Computed values

Task: estimate the MS0 result for a Nb-on-Ti substitution in B4 Hf1 Ti2 (space group Immm, No. 71) (substitution level 1/10).
Answer: density of states within about 0.4 eV of the Fermi energy 0.294 states/eV per atom

Task: estimate the HSE06 result for a K-on-Sr substitution (16-fold site) in Ag11 Sr3 (space group C2/m, No. 12) (substitution level 1/6).
Answer: density of states within about 0.4 eV of the Fermi energy 0.292 states/eV per atom

Task: estimate the r2SCAN+SOC result for Pd7 W1 (space group I4/mmm, No. 139).
Answer: density of states within about 0.4 eV of the Fermi energy 0.748 states/eV per atom

Q: What does PBEsol give for a neutral missing Hf atom (site 4 of 4) in Hf7 N8 Zr1 (space group P1̄, No. 2) (32-atom simulation cell)?
A: The density of states within about 0.4 eV of the Fermi energy is 0.255 states/eV per atom.

Q: What does r2SCAN+rVV10 give for a neutral missing Y atom in Co1 Ge1 Y1 (space group P4/nmm, No. 129) (24-atom simulation cell)?
A: The density of states within about 0.4 eV of the Fermi energy is 0.721 states/eV per atom.

Task: estimate the r2SCAN result for a neutral Ir vacancy in Ru4IrNiAl4 (space group P4mm) (40-atom cell).
Answer: density of states within about 0.4 eV of the Fermi energy 0.756 states/eV per atom

Task: estimate the PBEsol result for a Cl-on-S substitution in La2 S1 Se1 (space group P4/mmm, No. 123) (substitution level 1/8).
Answer: density of states within about 0.4 eV of the Fermi energy 0.582 states/eV per atom

Task: estimate the PBEsol result for a neutral Au vacancy in Y4Rh3Au (space group P4/mmm) (32-atom cell).
Answer: density of states within about 0.4 eV of the Fermi energy 0.585 states/eV per atom

Q: What does PBEsol give for a N-on-O substitution in La5 O1 Si3 (space group Fmmm, No. 69) (substitution level 1/4) (remark: doubtful: the cells may differ in a second way, such as a distortion that only some of them made, so their differences needn't come from the stated change)?
A: The density of states within about 0.4 eV of the Fermi energy is 0.777 states/eV per atom.

Q: What does r2SCAN give for a neutral V interstitial in VNbO4 (space group Pmma) (24-atom cell)?
A: The density of states within about 0.4 eV of the Fermi energy is 0.293 states/eV per atom, the spin polarization around the Fermi energy is 49.84 %, the net magnetic moment of the simulation cell (spin only) is 11.81 μB and the highest spin magnetic moment among all atomic sites is 2.248 μB.

Task: estimate the r2SCAN+SOC result for a Si-on-Ge substitution in Ge2 Ir1 (space group Fm3̄m, No. 225) (substitution level 1/16).
Answer: density of states within about 0.4 eV of the Fermi energy 0.417 states/eV per atom

Q: What does PBEsol give for Co3 Cu1 Mg2 O6 (space group Pm, No. 6) (remark: not the ground state)?
A: The density of states within about 0.4 eV of the Fermi energy is 0.841 states/eV per atom, the spin polarization around the Fermi energy is -57.85 % and the highest spin magnetic moment among all atomic sites is 2.484 μB.

Q: What does HISS give for a Nb-on-Ta substitution (next to 4 Ge and 1 Si) in Ge1 Si1 Ta2 V2 (space group P4mm, No. 99) (substitution level 1/8)?
A: The density of states within about 0.4 eV of the Fermi energy is 0.354 states/eV per atom.

Task: estimate the SOGGA11 result for Al1 Cu2 Pt3 Ti4 (space group Amm2, No. 38).
Answer: density of states within about 0.4 eV of the Fermi energy 0.948 states/eV per atom

Q: What does optPBE-vdW give for Zr8Cr3Pt (space group C222)?
A: The density of states within about 0.4 eV of the Fermi energy is 1.406 states/eV per atom, the spin polarization around the Fermi energy is -1.32 % and the highest spin magnetic moment among all atomic sites is 1.429 μB.

Q: What does PBEsol give for a neutral missing Mg atom in Mg1 Sn3 (space group I4/mmm, No. 139) (32-atom simulation cell)?
A: The density of states within about 0.4 eV of the Fermi energy is 0.517 states/eV per atom.

Q: What does PBEsol give for Ag1 Al6 In5 Ti4 (space group Fmmm, No. 69)?
A: The density of states within about 0.4 eV of the Fermi energy is 0.550 states/eV per atom and the mixing energy relative to Ti₂Ag₃Al₃ and Ti₂In₃Al₃ in the Pmmm structure is -48.03 meV atom⁻¹.

Task: estimate the r2SCAN result for N3 Nb4 (space group Fmmm, No. 69).
Answer: density of states within about 0.4 eV of the Fermi energy 0.378 states/eV per atom

Q: What does r2SCAN+SOC give for a neutral missing Si atom (8-fold site) in Nb5 Si4 (space group P6₃/mcm, No. 193) (36-atom simulation cell)?
A: The density of states within about 0.4 eV of the Fermi energy is 0.469 states/eV per atom.

Q: What does rVV10 give for Hf3 Se10 Ti2 (space group C2/m, No. 12)?
A: The density of states within about 0.4 eV of the Fermi energy is 0.267 states/eV per atom.

Task: estimate the WC result for an As-on-O substitution (site 2 of 3) in O5 P1 W1 (space group C2/c, No. 15) (substitution level 1/20).
Answer: density of states within about 0.4 eV of the Fermi energy 0.365 states/eV per atom

Task: estimate the PBEsol result for an As-on-Sn substitution in L12 Ni₃Sn (substitution level 1/8).
Answer: density of states within about 0.4 eV of the Fermi energy 0.709 states/eV per atom

Q: What does r2SCAN+SOC give for a neutral Zr-on-Ti antisite in ScZrTiAl (space group P4/nmm) (32-atom cell)?
A: The density of states within about 0.4 eV of the Fermi energy is 0.952 states/eV per atom.

Q: What does HSE12s give for In1 Ni6 Ru2 Si15 (space group Cm, No. 8)?
A: The density of states within about 0.4 eV of the Fermi energy is 0.192 states/eV per atom.

Q: What does r2SCAN give for a neutral missing Ti atom in Al3 Ir1 Ti2 (space group P6₃/mmc, No. 194) (36-atom simulation cell)?
A: The density of states within about 0.4 eV of the Fermi energy is 0.644 states/eV per atom, the spin polarization around the Fermi energy is 14.75 %, the net magnetic moment of the simulation cell (spin only) is 11.08 μB and the highest spin magnetic moment among all atomic sites is 0.965 μB.

Q: What does PBEsol give for Cu1 Hf4 P1 (space group P4/mcc, No. 124)?
A: The density of states within about 0.4 eV of the Fermi energy is 0.812 states/eV per atom.

Q: What does r2SCAN+D4 give for a neutral missing Sb atom (site 2 of 4) in Sb8 Te3 (space group C2/m, No. 12) (33-atom simulation cell)?
A: The density of states within about 0.4 eV of the Fermi energy is 0.278 states/eV per atom.

Task: estimate the r2SCAN result for a neutral Au-on-Sc antisite (next to 4 Au, 4 Pt and 6 Sc) in Sc4PtAu3 (space group Pmmm) (32-atom cell).
Answer: density of states within about 0.4 eV of the Fermi energy 0.591 states/eV per atom

Task: estimate the PBEsol result for Au substituting for Ti in Ti6Ir7Al16 (space group Fm-3m) (1 in 6).
Answer: density of states within about 0.4 eV of the Fermi energy 0.569 states/eV per atom

Task: estimate the HISS result for a neutral missing Sr atom in Au1 In1 La1 Sr1 (space group F4̄3m, No. 216) (32-atom simulation cell).
Answer: density of states within about 0.4 eV of the Fermi energy 0.583 states/eV per atom

Q: What does PBEsol give for Al9 Cu1 Rh5 (space group R3, No. 146)?
A: The density of states within about 0.4 eV of the Fermi energy is 0.433 states/eV per atom and the mixing energy relative to Cu₂Al₃ and Rh₂Al₃ in the P3̄m1 structure is -39.65 meV atom⁻¹.

Task: estimate the HSE06 result for Hf1 V4 Zr1 (space group F4̄3m, No. 216).
Answer: density of states within about 0.4 eV of the Fermi energy 1.633 states/eV per atom